{"compound": "hydrogenated amorphous silicon carbonitride (a-SiCN:H, 39 at.% H, Si36N22C28H54 cell)", "system": "reaction Si-CH3 + HF → Si-F + CH4 of one molecule with one Si-CH3 bond, at one 1.86 Å bond picked for a low transition state, with the attacked Si bonded to 2 N and 2 C, and the leaving C to 3 H and 1 Si at angles of 110°, 111° and 112° to the bond", "method": "transition-state theory on r2SCAN+rVV10", "remark": "not checked against measurements; the glass is a bond-switching model; no tunnelling or back reaction", "log10(A/s⁻¹) at 900 °C (ZPE term included in A)": 12.5}